Computed values

compound	symmetry	case	theory	remark	result
cubic Sc₃TlB (scandium thallium boride)	Pm3̄m, cubic	-	PBEsol + SOC	-	TCR at 300 K 0.39 % per K; electrical resistivity at 77 K 18 μΩ cm; lowest 8 nm nanowire resistivity among the three axes at 300 K 150 μΩ cm; electronic mean free path λ at T = 300 K weighted by contribution to the current 2.1 nm; Drude scattering time τ at 300 K 6.8 fs; electronic thermal conductivity LσT at 300 K (Wiedemann–Franz) 6.1 W/(m K)
monoclinic FeSbSe	P2₁/c, monoclinic	hole-type charge carriers	r²SCAN + SOC	The undoped crystal's own electrons and holes change the coefficient by 10 μV/K or more up to 10¹⁹ per cm³ at 600 K and up to 10²⁰ at 900 K, and the second set's often at heavier doping and lower temperature too. Those values, of which some even have their sign reversed, hang on the gap, and on giving electrons and holes the same relaxation time. r2SCAN usually makes a gap too narrow	thermopower at 600 K for a doping level of 1e+18 cm⁻³ 212 μV K⁻¹; thermopower at 600 K for a doping level of 1e+19 cm⁻³ 560 μV K⁻¹; thermopower at 600 K for a doping level of 1e+20 cm⁻³ 388 μV K⁻¹; thermopower at 600 K for a doping level of 1e+21 cm⁻³ 198 μV K⁻¹
KInBr3	P-3	holes	r²SCAN + SOC	-	thermopower at 900 K for a doping level of 1e+18 cm⁻³ 718 μV K⁻¹; thermopower at 900 K for a doping level of 1e+19 cm⁻³ 520 μV K⁻¹; thermopower at 900 K for a doping level of 1e+20 cm⁻³ 321 μV K⁻¹; thermopower at 900 K for a doping level of 1e+21 cm⁻³ 117 μV K⁻¹
tetragonal Sm₂Pd₂Pb intermetallic	P4/mbm, tetragonal	-	r²SCAN	-	nearest-neighbour spacing d(Pd–Pd) 2.76 Å; distance between the nearest samarium and palladium atoms 2.92 Å; distance between the nearest palladium and lead atoms 3.12 Å
hexagonal Dy₃NiGaS₇ (dysprosium nickel gallium sulfide)	P6₃, hexagonal	-	r²SCAN	-	r.m.s. amplitude of thermal vibration of Dy along the c-axis at T = 298 K 0.089 Å; root-mean-square displacement of dysprosium perpendicular to the c axis at 298 K 0.090 Å; r.m.s. amplitude of thermal vibration of Ni along the c-axis at T = 298 K 0.092 Å; root-mean-square displacement of nickel perpendicular to the c axis at 298 K 0.090 Å; r.m.s. amplitude of thermal vibration of Ga along the c-axis at T = 298 K 0.076 Å; root-mean-square displacement of gallium perpendicular to the c axis at 298 K 0.092 Å
ziesite (Cu₂V₂O₇)	-	T = 300 K	r²SCAN	-	cutoff frequency for 50% of the phonon heat transport 53 cm^-1; cutoff frequency for 90% of the phonon heat transport 280 cm^-1
MgZn2P2	P-3m1	-	r²SCAN + SOC	The undoped crystal's own electrons and holes change the coefficient by 10 μV/K or more up to 10¹⁸ per cm³ at 900 K, and the second set's often at heavier doping and lower temperature too. Those values hang on the gap, and on giving electrons and holes the same relaxation time. r2SCAN usually makes a gap too narrow. HSE06 gives these bands a gap of 1.22 eV	undoped Seebeck coefficient at 600 K in the density-of-states scattering model -628 μV K⁻¹; undoped Seebeck coefficient at 900 K in the density-of-states scattering model -406 μV K⁻¹
monoclinic CaV₄O₆ (calcium vanadium oxide)	P2₁/m, monoclinic	-	r²SCAN+U	-	distance between the nearest vanadium and oxygen atoms 1.92 Å; distance between the nearest calcium and oxygen atoms 2.30 Å
rhombohedral Ba₇Nb(BO₃)₆	R3̄, rhombohedral	-	r²SCAN	-	single-axis rms displacement u_rms (Ba, 0 K) 0.039 Å; single-axis rms displacement u_rms (Nb, 0 K) 0.034 Å; single-axis rms displacement u_rms (B, 0 K) 0.055 Å; single-axis rms displacement u_rms (O, 0 K) 0.064 Å
ilmenite-type MnSnO₃	R3̄, rhombohedral	T = 600 K	r²SCAN+U	-	frequency ω at which the normalized cumulative κL of 100 nm grains reaches 50% 79 cm^-1; frequency ω at which the normalized cumulative κL of 100 nm grains reaches 90% 215 cm^-1
tetragonal ordered ZnSn₀.₅Si₀.₅As₂	I4̄2m, tetragonal	-	r²SCAN	-	⟨ε∞⟩ 12.96
Ga-1212 (Sr₂YCu₂GaO₇)	-	-	r²SCAN	-	specific isochoric heat capacity cv at T = 298 K 0.465 J/g·K